First-principles data

| Formula | Space group | Case | experiment | Method | Ionisation energy [eV] |
|---|---|---|---|---|---|
| NaAg2Cl3 (100) | I4/mmm | 3.9-Å-thick slab | - | HSE06 | 6.9 |
| Mg2Cd2ZnS5 | Imm2 | (100) surface, 4.0 Å film | - | r²SCAN | 6.3 |
| InAl3P4 | Cm | (010) surface, 5.9 Å film | - | mBEEF | 6.1 |
| SnSi4C2Ge3 (100) | Imm2 | 7.0-Å-thick slab | - | r²SCAN+D3(BJ) | 4.8 |
| BaCuBSe3 | C2/m | (001) surface, 21.2 Å film | - | r²SCAN+D4+SOC | 4.5 |
| CdZn2STe2 | I-4m2 | (100) surface, 8.4 Å film | - | r²SCAN+D3(BJ)-ATM | 5.4 |
| SrSn2Te3 (110) | Pmc21 | 8.0-Å-thick slab | - | HSE06 | 4.7 |
| Bi3PS3 (010) | P21/m | 4.1-Å-thick slab | - | GGA-PBEsol | 5.2 |
| gamma-CuI (110) | - | 12.6-Å-thick slab | CuI (F-43m): ionisation energy 6 eV (photoemission threshold) | rVV10 | 4.8 |
| Li3YAs2 | - | (10-10) surface slab, ca. 11 Å thick, in the ordered crystal's own setting, outermost Li sites occupied by Na | - | optB86b-vdW | 3.1 |
| Mg2Cd2HgS5 (010) | Cm | 4.1-Å-thick slab | - | r²SCAN | 6.4 |
| wurtzite CdO (10-10) | P63mc | 12.6-Å-thick slab | - | GGA-PBEsol | 5.7 |
| Rb2Te5 (110) | C2/m | 20.2-Å-thick slab | - | optB88-vdW | 3.6 |
| Sc2InAlN4 | P4mm | (110) surface, 11.1 Å film | - | MS-PBEl | 3.8 |
| KLi2AsBr6 (11-20) | R-3 | 6.7-Å-thick slab | - | PBEsol+D3 | 6.7 |
| In3GaPAs3 (010) | Cm | 10.5-Å-thick slab | - | GGA-PBEsol | 5.0 |